Calculated properties

Task: estimate the first-order quasi-harmonic phonons in HSE06 (with r2SCAN's k-mesh correction) result for cubic Nd1 O4 Pa1 [Fd$\bar{3}$m].
Answer: V(300 K) from first-order QHA with HSE06 13.75 Å^3/atom and degree of cancellation of the positive part of the thermal expansion by negative-γ phonon modes at room temperature with the HSE06 hybrid functional 0.00 %

Task: estimate the first-order quasi-harmonic phonons in HSE06 (with r2SCAN's k-mesh correction) result for rock-salt BaO [Fm$\bar{3}$m].
Answer: V(300 K) from first-order QHA with HSE06 21.52 Å^3/atom and degree of cancellation of the positive part of the thermal expansion by negative-γ phonon modes at room temperature with the HSE06 hybrid functional 0.00 %